Simulation summary

Q: What does r²SCAN + T-matrix and Boltzmann transport give for Cr on the B site in c-boron phosphide (defect charge -1, conc. 1E20 cm-3, temp. 300 K, relaxation-time approx., w/o free-carrier scattering) (remark: this method missed its lab check on dopants that give free carriers)?
A: The phonon frequency at 50% cumulative lattice thermal conductivity is 3.3 THz and the phonon MFP at 50% thermal conductivity accumulation is 640 nm.

Task: estimate the HSE06 (partly with r²SCAN force constants) + T-matrix and Boltzmann transport result for vanadium on the C site in 3C-silicon carbide (F$\bar{4}$3m, no. 216) (relaxation time approximation at 300 K, 1 × 10²⁰ defects per cm³ in the +1 charge state, 2 unpaired spins each, vanadium displaced to an interstitial-like position next to its vacated site, excluding scattering by free carriers) (remark: the same calculation in r2SCAN missed its lab check on dopants that give free carriers; the defect's scattering is probably a little low; leaves out scattering by the defect's spin or reorientation; may not be converged in the phonon mesh).
Answer: phonon frequency at 50% cumulative lattice thermal conductivity 1.9 THz and phonon MFP at 50% thermal conductivity accumulation 3100 nm

Q: What does r²SCAN + T-matrix and Boltzmann transport give for Pt on the Ga site in zinc blende gallium arsenide (defect charge +1, conc. 1E20 cm-3, temp. 300 K, relaxation-time approx., w/o free-carrier scattering) (remark: this method missed its lab check on dopants that give free carriers; the defect's scattering is probably a little low; rough, as its electronic state depends on the k-points; rough, as its distortion may be an artifact of one k-point; sensitive to a small gap between the defect's levels)?
A: The phonon frequency at 50% cumulative lattice thermal conductivity is 2.5 THz and the phonon MFP at 50% thermal conductivity accumulation is 39 nm.

Task: estimate the r²SCAN + T-matrix and Boltzmann transport result for a Mo interstitial in cubic boron arsenide (F$\bar{4}$3m, no. 216) (neutral defects, 1 × 10²⁰ cm⁻³, 300 K, RTA) (remark: this method missed its lab check).
Answer: phonon frequency at 50% cumulative lattice thermal conductivity 1.3 THz and phonon MFP at 50% thermal conductivity accumulation 1700 nm

Q: What does r²SCAN + T-matrix and Boltzmann transport give for Mn on In's site in ZnInGaO4 (R3m) (ordered model, charge +1, 3 unpaired electrons, no free-carrier scattering, 1e20 defects/cm³, 300 K, relaxation-time approximation) (remark: this method missed its lab check on dopants that give free carriers; the defect's scattering is probably a little low; leaves out scattering by the defect's spin or reorientation; the change in the bonds probably reaches beyond the atoms calculated; the real, disordered material conducts heat much less well)?
A: The phonon frequency at 50% cumulative lattice thermal conductivity is 1.7 THz and the phonon MFP at 50% thermal conductivity accumulation is 190 nm.

Task: estimate the r²SCAN + T-matrix and Boltzmann transport result for a F interstitial in diamond (carbon) (defect charge -1, conc. 1E20 cm-3, temp. 300 K, relaxation-time approx., w/o free-carrier scattering) (remark: this method missed its lab check on dopants that give free carriers; may not be converged in the phonon mesh; rough, as an atom is too loosely held to be harmonic).
Answer: phonon frequency at 50% cumulative lattice thermal conductivity 9.7 THz and phonon MFP at 50% thermal conductivity accumulation 570 nm

Task: estimate the HSE06 (partly with r²SCAN force constants) + T-matrix and Boltzmann transport result for W on the In site in cubic indium arsenide (F$\bar{4}$3m, no. 216) (RTA at 300 K, q = +1, S = 2/2, n$_{def}$ = 1×10²⁰ cm⁻³, without phonon–carrier scattering) (remark: the same calculation in r2SCAN missed its lab check on dopants that give free carriers; the defect's scattering is probably a little low; leaves out scattering by the defect's spin or reorientation).
Answer: phonon frequency at 50% cumulative lattice thermal conductivity 1.0 THz and phonon MFP at 50% thermal conductivity accumulation 390 nm

Q: What does r²SCAN + T-matrix and Boltzmann transport give for Ba on the Zn site in wurtzite zinc oxide (P6$_3$mc, no. 186) (neutral defects, 1 × 10²⁰ cm⁻³, 300 K, RTA) (remark: this method missed its lab check; may not be converged in the phonon mesh)?
A: The phonon frequency at 50% cumulative lattice thermal conductivity is 2.7 THz and the phonon MFP at 50% thermal conductivity accumulation is 35 nm.

Q: What does PBEsol (partly with r²SCAN force constants) + T-matrix and Boltzmann transport give for a H interstitial in zinc blende gallium antimonide (F$\bar{4}$3m, no. 216) (defect charge -1, conc. 1E20 cm-3, temp. 300 K, relaxation-time approx., w/o free-carrier scattering) (remark: the same calculation in r2SCAN missed its lab check on dopants that give free carriers; the defect's scattering is probably a little low; from a small supercell, whose images affect the defect strongly; the host's gap nearly or wholly closes in this functional)?
A: The phonon frequency at 50% cumulative lattice thermal conductivity is 0.93 THz and the phonon MFP at 50% thermal conductivity accumulation is 380 nm.

Q: What does HSE06 (partly with r²SCAN force constants) + T-matrix and Boltzmann transport give for Bi on the Mg site in magnesium oxide (MgO) (Fm$\bar{3}$m, no. 225) (defect charge +3, conc. 1E20 cm-3, temp. 300 K, relaxation-time approx., w/o free-carrier scattering) (remark: the same calculation in r2SCAN missed its lab check on dopants that give free carriers; the defect's scattering is probably a little low)?
A: The phonon frequency at 50% cumulative lattice thermal conductivity is 6.6 THz and the phonon MFP at 50% thermal conductivity accumulation is 19 nm.

Q: What does PBEsol (partly with r²SCAN force constants) + T-matrix and Boltzmann transport give for vanadium on the Ga site in beta-gallium oxide (BTE-RTA at 300 K, defect density 1e20 cm⁻³, oct. Ga site, defect charge +2, no ph-e scattering) (remark: the same calculation in r2SCAN missed its lab check on dopants that give free carriers; the defect's scattering is probably a little low; the change in the bonds probably reaches beyond the atoms calculated)?
A: The phonon frequency at 50% cumulative lattice thermal conductivity is 2.0 THz and the phonon MFP at 50% thermal conductivity accumulation is 65 nm.